Calculated properties

compound  case  method  remark  KE of reflected F [eV]  percentage of initial kinetic energy retained by the reflected fluorine [%]
bare TiN(100)  one impact of a neutral 5 eV F atom, incident along the normal, aimed at a point 0.1 Å from the highest Ti atom, on a line that passes 0.10 Å from Ti 0.2 Å below the top and 0.10 Å from N 2.2 Å below the top, slab at 0 K  r2SCAN molecular dynamics  not checked against measurements; the total energy wasn't well conserved; one trajectory, not a mean  0.68  13.6